We ran r2SCAN on orthorhombic Li3AsO4 (lithium arsenate) in Pmn2_1 (evaluated at temperature T = 300 K) and found that its phonon frequency below which 50% of the heat is carried is 84 cm⁻¹ and its phonon frequency below which 90% of the heat is carried is 231 cm⁻¹.
When 2H-molybdenum diselenide (evaluated at temperature T = 600 K) is calculated with r2SCAN+rVV10, the phonon frequency below which 50% of the heat is carried is 62 cm⁻¹ and the phonon frequency below which 90% of the heat is carried is 127 cm⁻¹.
We ran r2SCAN+U on tetragonal BaCo2V2O8 (barium cobalt vanadate) in I4_1/acd (evaluated at temperature T = 600 K) and found that its phonon frequency below which 50% of the heat is carried is 50 cm⁻¹ and its phonon frequency below which 90% of the heat is carried is 234 cm⁻¹.
We ran r2SCAN on hexagonal BeS (beryllium sulfide) in P6_3mc (evaluated at temperature T = 300 K) and found that its phonon frequency below which 50% of the heat is carried is 144 cm⁻¹ and its phonon frequency below which 90% of the heat is carried is 257 cm⁻¹.
When monoclinic K2B2Se7 in C2/c (evaluated at temperature T = 300 K) is calculated with r2SCAN+rVV10, the phonon frequency below which 50% of the heat is carried is 25 cm⁻¹ and the phonon frequency below which 90% of the heat is carried is 90 cm⁻¹.
When rhombohedral LiAuF6 (lithium hexafluoroaurate) in R-3 (evaluated at temperature T = 300 K) is calculated with r2SCAN, the phonon frequency below which 50% of the heat is carried is 45 cm⁻¹ and the phonon frequency below which 90% of the heat is carried is 212 cm⁻¹.
When hexagonal K2Mn3V2O8(CO3) in P6_3/m (evaluated at temperature T = 300 K) is calculated with r2SCAN+U, the phonon frequency below which 50% of the heat is carried is 62 cm⁻¹ and the phonon frequency below which 90% of the heat is carried is 173 cm⁻¹.
We ran r2SCAN on orthorhombic MgB4O7 (magnesium tetraborate) in Cmcm (evaluated at temperature T = 600 K) and found that its phonon frequency below which 50% of the heat is carried is 139 cm⁻¹ and its phonon frequency below which 90% of the heat is carried is 419 cm⁻¹.
We ran r2SCAN+rVV10 on monoclinic Mg3Se2S in Cc (evaluated at temperature T = 300 K) and found that its phonon frequency below which 50% of the heat is carried is 47 cm⁻¹ and its phonon frequency below which 90% of the heat is carried is 102 cm⁻¹.
When monoclinic BaFe2(SeO3)4 in P2/c (evaluated at temperature T = 600 K) is calculated with r2SCAN+U, the phonon frequency below which 50% of the heat is carried is 49 cm⁻¹ and the phonon frequency below which 90% of the heat is carried is 272 cm⁻¹.
When monoclinic TlAlF4 (thallium tetrafluoroaluminate) in C2/c (evaluated at temperature T = 300 K) is calculated with r2SCAN, the phonon frequency below which 50% of the heat is carried is 315 cm⁻¹ and the phonon frequency below which 90% of the heat is carried is 505 cm⁻¹.
We ran r2SCAN+rVV10 on orthorhombic CrAsS3 in Pnma (evaluated at temperature T = 300 K) and found that its phonon frequency below which 50% of the heat is carried is 84 cm⁻¹ and its phonon frequency below which 90% of the heat is carried is 157 cm⁻¹.